Simulation summary

According to r2SCAN, barium beryllium hydride (BaBe2H6) (No. 15) has a hole mass (at 22° from the normal to the ab plane) of 0.85 m_e, a hole mass (along b) of 2.5 m_e and a hole mass (along [10−1]) of 2.9 m_e.
At the r2SCAN level, Tl3F4 (R-3m) shows a hole mass (in the ab plane) of 6.8 m_e and a hole mass (along c) of 8.6 m_e.
According to r2SCAN, potassium platinum sulfide (K2PtS2) (No. 71) has a hole mass (along a) of 0.76 m_e and a hole mass (along b) of 2.2 m_e.
At the r2SCAN+U+rVV10 level, CsWH2Cl8 (No. 2) shows a hole mass (at 10° from c) of 5.8 m_e, a hole mass (at 9° from the normal to the ac plane) of 21 m_e and a hole mass (at 9° from the normal to the bc plane) of 37 m_e.
According to r2SCAN, potassium zinc tin fluoride (K2ZnSnF6) (No. 148) has a hole mass (in the ab plane) of 1.3 m_e and a hole mass (along c) of 1.4 m_e.
At the r2SCAN+rVV10 level, ZrHI3 (No. 46) shows a hole mass (along b) of 1.2 m_e, a hole mass (along c) of 3.0 m_e and a hole mass (along a) of 25 m_e.
At the r2SCAN+rVV10 level, C18H24O2 (P-1) shows a hole mass (at 3° from a) of 1.3 m_e, a hole mass (at 21° from the normal to the ac plane) of 9.4 m_e and a hole mass (at 9° from the normal to the ab plane) of 24 m_e.
According to r2SCAN, FrAg(NO3)2 (No. 12) has a hole mass (along c) of 3.6 m_e and a hole mass (along b) of 16 m_e.